{"compound": "Li₅V₂Mo₃O₁₀", "space_group": "P1", "method": "r²SCAN+U+rVV10", "magnetic moment [μB/atom]": 0.00}
{"compound": "Cs₂NaBr₃", "space_group": "Pmmm", "method": "r²SCAN+rVV10", "magnetic moment [μB/atom]": 0.00}